{"compound": "Pt", "space_group": "Fm-3m", "system": "no spin", "method": "r2SCAN+rVV10", "D_calc [g cm⁻³]": 21.43, "cohesive energy per atom [eV atom⁻¹]": 6.12, "lab value": "Pt (Fm-3m): cohesive energy = 5.85 eV per atom (298 K); Pt (native platinum, Fm-3m): density = 21.45 g/cm³"}
{"compound": "KDyTe2", "space_group": "R-3m", "method": "optB86b-vdW", "D_calc [g cm⁻³]": 5.45, "E_hull (compound itself excluded from the hull) [meV/atom]": -147}
{"compound": "TaBe3", "space_group": "R-3m", "method": "DFT-LDA", "D_calc [g cm⁻³]": 8.68, "E_hull (compound itself excluded from the hull) [meV/atom]": -41, "electronic density of states at the Fermi level N(EF) [per eV per atom]": 0.25, "lab value": "density = 8.345 g/cm³ (X-ray density)"}
{"compound": "NZr2", "space_group": "No. 164", "method": "r2SCAN meta-GGA", "D_calc [g cm⁻³]": 6.65, "E_hull (compound itself excluded from the hull) [meV/atom]": 38, "cohesive energy per atom [eV atom⁻¹]": 6.73, "electronic density of states at the Fermi level N(EF) [per eV per atom]": 0.63}
{"compound": "Ga2Li6Mg", "space_group": "No. 164", "method": "r2SCAN+rVV10", "D_calc [g cm⁻³]": 2.34, "E_hull (compound itself excluded from the hull) [meV/atom]": 28, "cohesive energy per atom [eV atom⁻¹]": 2.15, "electronic density of states at the Fermi level N(EF) [per eV per atom]": 0.31}
{"compound": "CaRuSi", "space_group": "No. 129", "method": "r2SCAN meta-GGA", "D_calc [g cm⁻³]": 4.68, "E_hull (compound itself excluded from the hull) [meV/atom]": -66, "cohesive energy per atom [eV atom⁻¹]": 5.07, "electronic density of states at the Fermi level N(EF) [per eV per atom]": 0.32}
{"compound": "Be2S3Zn", "space_group": "No. 36", "method": "r2SCAN meta-GGA", "D_calc [g cm⁻³]": 3.10, "E_hull (compound itself excluded from the hull) [meV/atom]": 13, "cohesive energy per atom [eV atom⁻¹]": 4.11}
{"compound": "CHfTa", "space_group": "No. 62", "method": "revTPSS", "D_calc [g cm⁻³]": 13.94, "electronic density of states at the Fermi level N(EF) [per eV per atom]": 0.50}
{"compound": "Nd2Pd5Ge2", "space_group": "P4/mmm", "method": "r2SCAN meta-GGA", "D_calc [g cm⁻³]": 9.61, "E_hull (compound itself excluded from the hull) [meV/atom]": 21, "electronic density of states at the Fermi level N(EF) [per eV per atom]": 0.36}
{"compound": "Mo2O6V", "space_group": "No. 136", "method": "r2SCAN+U+rVV10", "D_calc [g cm⁻³]": 5.74, "E_hull (compound itself excluded from the hull) [meV/atom]": 13, "electronic density of states at the Fermi level N(EF) [per eV per atom]": 0.20}
{"compound": "Sc2Te3 (scandium(III) telluride)", "space_group": "No. 70", "system": "spin-paired calculation", "method": "r2SCAN meta-GGA", "D_calc [g cm⁻³]": 5.17, "cohesive energy per atom [eV atom⁻¹]": 4.41, "lab value": "Sc2Te3 (phase not stated): density = 5.29 g/cm³, cohesive energy = 4.38 eV per atom (heats of formation)"}
{"compound": "Sr2MgWO6 (strontium magnesium tungstate)", "space_group": "No. 14", "method": "r2SCAN meta-GGA", "D_calc [g cm⁻³]": 6.43, "E_hull (compound itself excluded from the hull) [meV/atom]": -55, "cohesive energy per atom [eV atom⁻¹]": 6.05}